Computed values

Task: estimate the r2SCAN+rVV10 result for non-crystalline silicon aluminum hafnium oxynitride (Si0.4Al0.31Hf0.29O1.208N0.425) (remark: a learned potential made the glass).
Answer: density (d) 4.909 g/cm^3, elastic modulus (E) 127 GPa, mean coordination of the cations 4.68, bond length averaged over all bonds 1.879 Å and energy of formation -2.69 eV per atom

Task: estimate the r2SCAN+rVV10 result for amorphous Hf37La31Al25Si7 oxide (remark: a learned potential made the glass).
Answer: density (d) 6.526 g/cm^3, elastic modulus (E) 111 GPa, mean coordination of the cations 5.89, bond length averaged over all bonds 2.170 Å and energy of formation -3.59 eV per atom

Q: What does DFT (r2SCAN) give for a-Zr0.54Mg0.26Ti0.2 (remark: a learned potential made the glass)?
A: The density (d) is 4.979 g/cm^3, the mean number of nearest neighbours is 12.2, the bond length averaged over all bonds is 3.121 Å and the energy of formation is 0.158 eV per atom.

Task: estimate the r2SCAN+rVV10 result for non-crystalline S0.69As0.23Se0.08 (remark: a learned potential made the glass).
Answer: density (d) 2.825 g/cm^3, elastic modulus (E) 11.2 GPa, mean number of nearest neighbours 2.23, bond length averaged over all bonds 2.218 Å and energy of formation 0.0131 eV per atom